- amorphous oxide with a metal composition of In:Ga:Zn = 1:4:1, O atom (bonded to 2 Ga and 2 Zn; 3.67 Å from the defect) at an O vacancy holding one H (charge +1; as H on metal; the missing O was bonded to 3 Ga and 1 Zn; nearest metals Ga at 1.8 Å, Ga at 2.0 Å, Ga at 2.4 Å, Zn at 2.6 Å and Ga at 3.6 Å): HSE06 on r2SCAN geometries (remark: such values missed their lab check; a learned potential made the glass) quadrupole coupling C_Q of ¹⁷O -2.23 MHz
- a-In-Zn-O (cation ratio In:Zn = 1:2), O atom (bonded to 3 In and 1 Zn; 2.17 Å from the defect) at interstitial H (charge +1; as a hydroxyl; nearest metals Zn at 2.4 Å, Zn at 2.5 Å, In at 2.7 Å, In at 2.7 Å and Zn at 3.0 Å): LAK on r2SCAN geometries (remark: such values missed their lab check; a learned potential made the glass) quadrupole coupling C_Q of ¹⁷O 1.84 MHz
- amorphous oxide with a metal composition of In:Ga:Zn = 2:1:3, O atom (bonded to 4 Zn at 1.94 to 2.17 Å), quenched structure 7, no defects: LAK on r2SCAN geometries (remark: such values missed their lab check; a learned potential made the glass) quadrupole coupling C_Q of ¹⁷O 3.27 MHz
- amorphous In-Ga oxide (In:Ga = 1:1), O atom (bonded to 3 In; 2.45 Å from the defect) at an O vacancy holding two H (charge +2; as one H on metal and a hydroxyl; the missing O was bonded to 2 In and 2 Ga; nearest metals Ga at 2.0 Å, In at 2.3 Å, Ga at 2.3 Å, In at 3.0 Å and In at 3.3 Å): DFT (r2SCAN) (remark: such values missed their lab check; a learned potential made the glass) quadrupole coupling C_Q of ¹⁷O 4.21 MHz, field-gradient asymmetry η 0.34
- a-Ga-Zn-O (cation ratio Ga:Zn = 5:1), O atom (neighbours Ga at 1.86 Å (which has 4 O), Ga at 1.90 Å (5 O), Ga at 2.13 Å (5 O), Zn at 2.15 Å (3 O); 3.45 Å from the defect) at an O vacancy (charge 0; the missing O was bonded to 2 Ga and 1 Zn; nearest metals Zn at 1.6 Å, Ga at 1.7 Å, Ga at 1.7 Å, Ga at 3.2 Å and Ga at 3.7 Å): LAK on r2SCAN geometries (remark: such values missed their lab check; a learned potential made the glass) quadrupole coupling C_Q of ¹⁷O -1.73 MHz, field-gradient asymmetry η 0.52
- a-Ga-Zn-O (cation ratio Ga:Zn = 2:1), O atom (bonded to 2 Ga and 1 Zn at 1.83 to 2.12 Å), quenched structure 6, no defects: r2SCAN with semicore states (remark: such values missed their lab check; a learned potential made the glass) quadrupole coupling C_Q of ¹⁷O 4.01 MHz
- amorphous oxide with a metal composition of In:Ga:Zn = 1:1:4, O atom (bonded to 1 Ga and 2 Zn; to 1 Ga and 3 Zn without the defect; 2.63 Å from the defect) at interstitial H (charge -1; as a hydroxyl; nearest metals Ga at 2.4 Å, Ga at 2.6 Å, Ga at 2.6 Å, Zn at 2.7 Å and Zn at 2.8 Å): HSE06 on r2SCAN geometries (remark: such values missed their lab check; a learned potential made the glass; it may ionize in a larger cell; metals trap two of the electrons, and in HSE06 such forms are almost never as stable as charge +1; includes a lasting rearrangement of the glass) quadrupole coupling C_Q of ¹⁷O 3.94 MHz
- a-In-Ga-O (cation ratio In:Ga = 1:5), O atom (bonded to 3 Ga; 2.09 Å from the defect) at interstitial H (charge -1; as a hydroxyl; nearest metals Ga at 2.3 Å, Ga at 2.7 Å, Ga at 2.7 Å, Ga at 2.7 Å and In at 2.8 Å): LAK on r2SCAN geometries (remark: such values missed their lab check; a learned potential made the glass; metals trap two of the electrons, and in HSE06 such forms are almost never as stable as charge +1; includes a lasting rearrangement of the glass) quadrupole coupling C_Q of ¹⁷O 4.70 MHz